Computed values

Crystal; Case; Functional; Remark; Result
hydroxylated wurtzite ZnO(0001), with 5.6 bridging OH per nm²; "N atom (bonded to 3 H, and to Zn of the surface; donating 2 H bonds to O) of intact adsorbed NH3, coverage 0.92 per nm²"; HSE06 ΔSCF on r²SCAN+rVV10 geometries; "the slab has an unscreened polarization field; the slab's own field lowers the top's lines by roughly 0.2 eV against the substrate's; a bond of the surface opens"; BE(N 1s) relative to E_vac of the surface prior to adsorption (single-line experimental calibration) 402.72 eV
Si(110) with a monolayer of H (one on each outermost Si atom); "etch step H2O2(g) → H2O (near the surface, with no covalent bond to it) + O (on the site's own Si and its neighbour Si), with the surface's Si-Si (the named bond) parted (the first reaction of H2O2 near the Si-Si chain bond of (*Si)(*SiH)Si(OH)2; once the site has reacted with 1 H2O), simulation cell of 1.25 nm²"; r²SCAN+rVV10; its k-points omit Γ, so the gap may be too wide; "vacuum-aligned HOMO level of the starting slab -5.18 eV; energy of the lowest unoccupied state of the initial slab, referenced to vacuum -3.14 eV"
Ge(100)-(2×1), with one SH and one H on each dimer, and every SH on the same side of the row; band of the antisymmetric deformation of CH3 bonded to Si (6 modes per cell) at the reacting site after the step S-H* + SiMe3(NMe2) → S-SiMe3* + HNMe2, 1.3 nm² cell; r²SCAN+rVV10; the product may have lower forms; "minimum harmonic wavenumber among the band's modes 1425 cm^-1; ν̃_harm of the band's highest-wavenumber component 1452 cm^-1; harmonic vibrational frequency for an electric field normal to the surface 1438 cm^-1; ω_harm (E ∥ surface) 1433 cm^-1"
gaseous ZrMe3; name: trimethylzirconium; G0W0@ωB97X-D3(BJ)//ωB97X-D3(BJ); not checked against measurements; "ionisation energy of occupied level 7, counted from the highest, degenerate levels grouped 36.1 eV; ionisation energy of occupied level 8, counted from the highest, degenerate levels grouped 36.6 eV"
OH-terminated amorphous InGaZnO4 (6.9 OH nm⁻²); "Cl atom (in Cl2Zr; bonded to Zr, and to Ga of the surface) of the adsorbed product of the step O-H* + O-ZrCl3* → (O)2ZrCl2* + HCl (earlier: ZrCl4 binds at O-H and loses Cl as HCl), θ = 0.86 nm⁻²"; HSE06 ΔSCF on r²SCAN+rVV10 geometries; "not checked against measurements; one small patch, and a learned potential made the glass; the surface is metastable, as it has a lower form; the product may have lower forms"; Cl 2p3/2 binding energy minus that of Cl bonded to Zr in gaseous ZrCl4 -2.64 eV
Ti substituting for Si close to the interface of SiO2 with the polar 4H-SiC surfaces; SiC side of interface 2 between C-face 4H-SiC(000-1) and SiO2, depth 1.3 Å, site with bonds to 4 C; DFT-r2SCAN; "one site in one model; includes a wider rearrangement of the stack; its depth differs with its charge"; effective U for charge state -1 -1.08 eV
hydroxylated m-HfO2(001) at a bridging OH coverage of 7.6 nm⁻²; "surface O atom (bonded to 2 Hf, and to O of the adsorbate; accepting an H bond from O; 0.2 Å below the adsorbate-free surface's top heavy atom) beside adsorbed atomic O, θ = 0.95 nm⁻²"; PBEsol ΔSCF on r²SCAN+rVV10 geometries; its lab check passed, but had no case like this; "BE(O 1s) relative to E_vac of the surface prior to adsorption (single-line experimental calibration) 537.48 eV; O 1s CLS relative to the substrate component 2.07 eV"
2H-aluminium nitride; C_N–Sc_Al center, charge 0, spin 1/2, about C3v symmetry, nucleus: Al with 3 N at 1.88 to 1.90 Å and 1 C at 1.95 Å, 1.95 Å from the atom with the most spin, mean of 3 alike; PBEsol on HSE06 geometries; -; "²⁷Al quadrupolar coupling constant 3.18 MHz; Voronoi spin population of the atom 0.009 electrons"